formula & symmetry & system & theory & remark & result \\
\hline
monoclinic HfO2(001) on amorphous SiO2 & - & O atom (bonded to 3 Hf at 1.97 to 2.26 Å; 5.0 Å from the defect's centre; 2.0 Å into the monoclinic HfO2 from the interface) at a regular Si atom (as a self-trapping site) (charge -2; 1.4 Å into the amorphous SiO2 from the interface) in a stack & HSE06 ΔSCF & atoms' shifts narrowly missed their lab check; one small model of the interface; atoms move off their sites & change in the same atom's O 1s binding energy on introducing the defect -1.77 eV \\
amorphous indium gallium zinc oxide with an atomic ratio of In:Ga:Zn = 3:2:1 & - & O atom (neighbours Ga at 1.86 Å (which has 4 O), Ga at 2.02 Å (5 O), In at 2.12 Å (6 O), In at 2.18 Å (6 O)), quenched structure 5, no defects & LAK ΔSCF on r²SCAN geometries & not checked against measurements; a learned potential made the glass & O 1s XPS binding energy shift vs. the mean over O atoms in the defect-free film 0.38 eV \\
Ir(111) (clean surface) & - & O atom (in C10H9Co2O4; bonded to C; O-C 1.17 Å; one of 2 alike) of reacted dicobalt hexacarbonyl tert-butylacetylene (split into C10H9Co2O4 (on Ir), 2 × CO (on Ir) and H (on Ir)), adsorbed at an areal density of 0.63/nm² & RPBE ΔSCF on r²SCAN+rVV10 geometries & not checked against measurements; other products may be lower & ΔE$_B$(O 1s) + Φ(adsorbate-free surface), relative to gaseous Co2(CO)6(HC≡CtBu), O bonded to C -3.04 eV \\
hydroxylated bixbyite Y2O3(111), with 3.1 bridging OH per nm² & - & O atom (in CHO2; bonded to C, and to 2 Y of the surface) of reacted HCOOH (split into CHO2 (on Y) and H (on O)), coverage 0.52 per nm² & HSE06 ΔSCF on r²SCAN+rVV10 geometries & not checked against measurements; other products may be lower & O 1s core-level shift (CLS) from the line of O bound to C in gas-phase HCOOH -2.82 eV \\
amorphous HfO$_2$ film on amorphous In$_3$GaZn$_2$O$_8$ & - & O atom (bonded to 1 H at 0.98 Å, 1 Zn at 1.99 Å and 1 Hf at 2.12 Å; bonded to the added H; 0.1 Å into the amorphous HfO2 from the interface) at an O vacancy with added 2 H (charge +4; at the interface) in a stack & r²SCAN ΔSCF on HSE06 geometries & atoms' shifts narrowly missed their lab check; one small model of the interface; includes a wider rearrangement of the stack; the passivant doesn't stay bonded at the defect & O 1s binding energy shift relative to the average inside the defect-free amorphous HfO$_2$ 2.27 eV \\
amorphous indium gallium zinc oxide with an atomic ratio of In:Ga:Zn = 4:1:1 & - & O atom (of a hydroxyl; neighbours Ga at 1.98 Å (which has 4 O), Zn at 2.05 Å (4 O), In at 2.23 Å (6 O); H at 1.023 Å; 1.02 Å from the defect) at interstitial H (charge +1; as a hydroxyl; nearest metals Zn at 2.4 Å, Ga at 2.5 Å, In at 2.6 Å, In at 2.8 Å and In at 2.9 Å) & r²SCAN ΔSCF & a learned potential made the glass; without the cell's charged background, about 0.2 eV higher per unit of positive charge & O 1s XPS binding energy shift vs. the mean over O atoms in the defect-free film 2.18 eV \\
amorphous Ga-Zn oxide (Ga:Zn = 1:1) & - & O atom (neighbours Zn at 1.93 Å (which has 4 O), Ga at 1.95 Å (4 O), Zn at 2.07 Å (4 O), Zn at 2.16 Å (4 O)), defect-free, quenched sample 8 & r²SCAN ΔSCF & not checked against measurements; a learned potential made the glass & O 1s XPS binding energy shift vs. the mean over O atoms in the defect-free film 0.14 eV \\
amorphous SiO$_2$ film on amorphous InGaZnO$_4$ & - & O atom (bonded to 1 N at 1.26 Å and 1 Zn at 2.10 Å with an angle of 108°; bonded to the added N; 1.7 Å into the amorphous InGaZnO4 from the interface) at an O vacancy with added N (charge +5; 0.9 Å into the amorphous InGaZnO4 from the interface) in a stack & HSE06 ΔSCF & atoms' shifts narrowly missed their lab check; one small model of the interface; includes a wider rearrangement of the stack; an unsure alignment; atoms move off their sites & change in the same atom's O 1s binding energy on introducing the defect 3.22 eV \\
bare InP(110) & - & O atom (bonded to 2 H, and to In of the surface) of intact adsorbed H2O, coverage 0.68 per nm² & HSE06 ΔSCF on r²SCAN+rVV10 geometries & not checked against measurements & O 1s binding energy shift relative to O bonded to 2 H in gas-phase H$_2$O -1.63 eV \\
Hf$_{0.5}$Zr$_{0.5}$O$_2$/SiO$_2$ on a (001)-oriented silicon substrate & - & O atom (bonded to 1 H at 0.98 Å, 2 Hf at 2.19 to 2.48 Å and 1 Zr at 2.32 Å; bonded to the added H; 2.1 Å into the amorphous Hf0.5Zr0.5O2 from the SiO2/Hf0.5Zr0.5O2 interface nearest the channel's lower face) at interstitial H (charge +1; 1.4 Å into the amorphous Hf0.5Zr0.5O2 from the SiO2/Hf0.5Zr0.5O2 interface nearest the channel's lower face) in a stack & HSE06 ΔSCF & atoms' shifts narrowly missed their lab check; one small model of the interface; a final state kept from drawing electrons into an empty level & change in the same atom's O 1s binding energy on introducing the defect 1.90 eV \\
La-incorporated HfO$_2$/SiO$_2$ on Si(001) & - & O atom (bonded to 1 B at 1.35 Å and 1 Si at 1.67 Å with an angle of 136°; bonded to the added B; 0.3 Å into the Si from the Si/SiO2 interface at the channel's lower face) at a Si dangling bond (backed by two Si and one O) with B in place of the Si (charge 0; 1.0 Å into the Si from the Si/SiO2 interface at the channel's lower face) in a stack & r²SCAN ΔSCF on HSE06 geometries & atoms' shifts narrowly missed their lab check; one small model of the interface & change in the same atom's O 1s binding energy on introducing the defect 0.42 eV \\
amorphous In-Ga oxide (In:Ga = 1:1) & - & O atom (neighbours Ga at 1.93 Å (which has 4 O), In at 2.12 Å (4 O), In at 2.18 Å (5 O), In at 2.42 Å (6 O); 2.65 Å from the defect) at an O vacancy with one H 4.3 Å away (charge -1; as H on metal; the missing O was bonded to 1 In and 2 Ga; the metals nearest to the vacant site are Ga at 1.6 Å, Ga at 1.7 Å, In at 1.8 Å, Ga at 2.7 Å and Ga at 4.2 Å) & HSE06 ΔSCF on r²SCAN geometries & not checked against measurements; a learned potential made the glass; metals trap two of the electrons, and in HSE06 such forms are almost never as stable as charge +1; without the cell's charged background, about 0.2 eV higher per unit of positive charge & O 1s XPS binding energy shift vs. the mean over O atoms in the defect-free film 0.42 eV \\
SiO2 on Si(001) & - & O atom (bonded to 2 Si at 1.62 to 1.65 Å with an angle of 129°; 1.5 Å from the defect's centre; 1.9 Å into the amorphous SiO2 from the interface) at a regular Si-Si bond with added 2 H (charge 0; 1.2 Å into the amorphous SiO2 from the interface) in a stack & HSE06 ΔSCF & atoms' shifts narrowly missed their lab check; one small model of the interface & O 1s binding energy shift relative to the average inside the defect-free amorphous SiO$_2$ -0.43 eV \\
a-SiO$_2$ (4.1 F/nm²) & - & O atom (bonded to P, and to Si of the surface) of intact adsorbed BuPO3H2, adsorbed at an areal density of 0.69/nm² & HSE06 ΔSCF on r²SCAN+rVV10 geometries & not checked against measurements; one small patch, and a learned potential made the glass; the surface is metastable, as it has a lower form & core-level O 1s binding-energy shift (relative to O bonded to P in gaseous BuPO3H2) 2.66 eV \\
clean hexagonal La$_2$O$_3$(0001) & - & O atom (in C5H7O2; bonded to C, and to 2 La of the surface) of reacted acetylacetone (enol) (split into C5H7O2 (on La) and H (on O)), adsorbed at an areal density of 0.83/nm² & HSE06 ΔSCF on r²SCAN+rVV10 geometries & its lab check passed, but had no case like this; the substrate's O line converged slowly; other products may be lower; a little less sure, as it converged slowly & O 1s BE shift from the substrate signal 3.03 eV \\
ordered Hf$_{0.5}$Zr$_{0.5}$O$_2$ & Pc & O vacancy defect complexed with Hf-site La, polar orthorhombic phase, Hf and Zr in alternate (001) planes, charge -3, on the O site with 2 Hf at 2.04 to 2.13 Å and 1 Zr at 2.17 Å, atom: O with 2 Zr at 2.09 to 2.24 Å, 1 Hf at 2.14 Å and 1 La at 2.52 Å, 2.5 Å from the defect & PBEsol ΔSCF on r²SCAN geometries & such values missed their lab check & O 1s XPS chemical shift vs. the equivalent site in the defect-free crystal -0.76 eV; O 1s core-level binding energy shift relative to the average over O sites in the perfect crystal -0.53 eV \\
amorphous Al$_2$O$_3$ film on amorphous SiO$_2$ & - & O atom (bonded to 1 H at 0.98 Å and 2 Al at 1.80 to 1.81 Å; bonded to the added H; 0.5 Å into the amorphous SiO2 from the interface) at interstitial H (charge +1; 1.5 Å into the amorphous SiO2 from the interface) in a stack & r²SCAN ΔSCF on HSE06 geometries & atoms' shifts narrowly missed their lab check; one small model of the interface; includes a wider rearrangement of the stack & change in the same atom's O 1s binding energy on introducing the defect 1.87 eV \\
monoclinic gallium oxide & - & H interstitial complexed with Ga-site Be, charge 0, on the Ga site with 4 O at 1.84 to 1.87 Å, atom: O with 1 Be at 1.69 Å and 3 Ga at 2.04 to 2.08 Å, 1.7 Å from the defect & HSE06 ΔSCF on r²SCAN geometries & such values missed their lab check & O 1s XPS chemical shift vs. the equivalent site in the defect-free crystal -0.52 eV; O 1s core-level binding energy shift relative to the average over O sites in the perfect crystal -0.42 eV \\
In$_2$O$_3$ in the amorphous phase & - & O atom (neighbours In at 2.12 Å (which has 6 O), In at 2.15 Å (6 O), In at 2.21 Å (6 O)), quenched structure 5, no defects & LAK ΔSCF on r²SCAN geometries & not checked against measurements; a learned potential made the glass & O 1s XPS binding energy shift vs. the mean over O atoms in the defect-free film -0.03 eV \\
amorphous indium gallium zinc oxide with an atomic ratio of In:Ga:Zn = 10:1:1 & - & O atom (of a hydroxyl; neighbours In at 2.23 Å (which has 6 O), In at 2.26 Å (6 O), In at 2.48 Å (6 O); H at 0.977 Å; 0.98 Å from the defect) at interstitial H (charge -1; as a hydroxyl; nearest metals In at 2.4 Å, In at 2.7 Å, In at 2.8 Å, Ga at 2.9 Å and In at 3.4 Å) & HSE06 ΔSCF on r²SCAN geometries & a learned potential made the glass; the structure isn't a minimum in HSE06; it may ionize in a larger cell; metals trap two of the electrons, and in HSE06 such forms are almost never as stable as charge +1; includes a lasting rearrangement of the glass; without the cell's charged background, about 0.2 eV higher per unit of positive charge & O 1s XPS binding energy shift vs. the mean over O atoms in the defect-free film 1.55 eV \\
amorphous In-Zn oxide (In:Zn = 5:1) & - & O atom (neighbours In at 2.08 Å (which has 4 O), In at 2.20 Å (5 O), In at 2.23 Å (5 O), In at 2.23 Å (6 O); 2.69 Å from the defect) at an O vacancy holding one H (charge +1; as H on metal; the missing O was bonded to 2 In and 2 Zn; nearest metals Zn at 1.9 Å, In at 2.2 Å, In at 2.3 Å, Zn at 2.7 Å and In at 3.8 Å) & HSE06 ΔSCF on r²SCAN geometries & not checked against measurements; a learned potential made the glass; without the cell's charged background, about 0.2 eV higher per unit of positive charge & O 1s XPS binding energy shift vs. the mean over O atoms in the defect-free film 0.21 eV \\
Al$_2$O$_3$/GaAs(001) stack (Ga-terminated substrate) & - & O atom (bonded to 2 Al at 1.82 to 1.91 Å and 1 Ga at 1.95 Å; 3.6 Å from the defect's centre; 1.2 Å into the amorphous Al2O3 from the interface) at a Ga dangling bond (backed by two As and one O) with added Cl (charge 0; 0.2 Å into the GaAs from the interface) in a stack & r²SCAN ΔSCF on HSE06 geometries & atoms' shifts narrowly missed their lab check; one small model of the interface & O 1s binding energy shift relative to the average inside the defect-free amorphous Al$_2$O$_3$ -0.71 eV \\
Cu(100) (clean surface) & - & O atom (in C6H5CoO; bonded to C, and to Cu of the surface) of the adsorbed product of the step CoCp(CO)2 → Co(C5H5)(CO)* + CO*, adsorbed at an areal density of 0.99/nm² & PBEsol ΔSCF on r²SCAN+rVV10 geometries & not checked against measurements; the product may have lower forms & ΔE$_B$(O 1s) + Φ(adsorbate-free surface), relative to gaseous (C5H5)Co(CO)2, O bonded to C -2.85 eV \\
amorphous ZrO$_2$ film on amorphous Al$_2$O$_3$ & - & O atom (bonded to 3 Al at 1.73 to 1.88 Å; 1.8 Å from the defect's centre; 4.8 Å into the amorphous Al2O3 from the interface) at an O vacancy (charge +2; 4.2 Å into the amorphous Al2O3 from the interface) in a stack & r²SCAN ΔSCF on HSE06 geometries & atoms' shifts narrowly missed their lab check; one small model of the interface; includes a wider rearrangement of the stack; includes this model's interface dipole & O 1s binding energy shift relative to the average inside the defect-free amorphous ZrO$_2$ 1.47 eV \\